First-principles data

NiScIO6 [P-31c] by DFT (r2SCAN) -> abs(C_Q) for Sc 19.8 MHz, highest ν_NQR(Sc) 4.25 MHz, main component V_zz of the EFG tensor at I 0.98 ×10²¹ V/m², (V_xx − V_yy)/V_zz at the I site 0.00, abs(C_Q) for I 16.4 MHz, highest ν_NQR(I) 4.91 MHz
ScZrB24 [R-3m] by DFT (r2SCAN) -> abs(C_Q) for Zr 0.754 MHz, highest ν_NQR(Zr) 0.226 MHz